Computed values

Calculations on GeSr4Te2 (space group Pbam, orthorhombic) with r2SCAN+rVV10 yield a bulk elastic modulus of 29 GPa. Calculations on a (101)-oriented surface of Al10Fe4Ni5 (space group I4/m, tetragonal) with r²SCAN yield an E_vac − EF of 4.5 eV. With r2SCAN+rVV10, we obtain for a neutral vacancy on the Te sublattice (V_Te) in GeTe2Y3 (space group Immm, orthorhombic) a ΔM_tot per vacancy of 0.00 Bohr magnetons. Calculations on Ni16Si7Yb6 (space group Fm-3m, cubic) with r²SCAN yield a density of 9.23 g/cm3, a decomposition energy (negative if stable) of 16 meV/atom, an E_coh of 4.70 eV atom⁻¹ and a density of states at the Fermi level of 1.35 per eV per atom. With r²SCAN, we obtain for GaMn3Pt4 (space group I4/mmm, tetragonal) a shear modulus G of 81 GPa and a Young's modulus of 211 GPa. With r²SCAN, we obtain for a (10-13)-oriented surface of Mo3Re2W3Zr4 (space group P-6m2, hexagonal) a γ_surf of 2.9 J/m^2. With r²SCAN, we obtain for ordered Ba0.2Ca0.8S (space group I4/mmm, tetragonal) an enthalpy of formation of -2.4 eV atom⁻¹. With r²SCAN, we obtain for CuNbO4 (space group I41md, tetragonal) a bulk elastic modulus of 199 GPa.